HSE06 predicts that interstitial Rh in wurtzite GaN (P63mc) (charge 0, spin 1/2, about C1 symmetry, nucleus: Ga with 4 N at 1.85 to 1.95 Å, 3.52 Å from the atom with the most spin) has a ⁶⁹Ga nuclear quadrupole coupling eQV_zz/h of -16.8 MHz, a η_EFG of 0.10, an integrated spin magnetization in the atom's Voronoi volume of 0.011 electrons, a l = 0 projected spin population in the atom's PAW sphere of 0.003 electrons, a spin-up minus spin-down p occupation in the atom's PAW sphere of 0.006 electrons and an atomic d spin population ρ_d (PAW sphere) of 0.004 electrons.